Computed values

Cl on C's site next to N on C's site in 4H-SiC [P63mc] (4H polytype, charge +1, spin 1/2, on the hexagonal site of C and the hexagonal site of C, about C1 symmetry, nucleus: C with 4 Si at 1.87 to 1.90 Å, 4.41 Å from the atom with the most spin) was studied in PBEsol on HSE06 geometries, where its carbon-13 contact hyperfine coupling equals 22.4 MHz, its ¹³C anisotropic hyperfine parameter b (A∥ = a + 2b) equals 1.29 MHz and its net spin within the atom's Voronoi cell equals 0.014 electrons.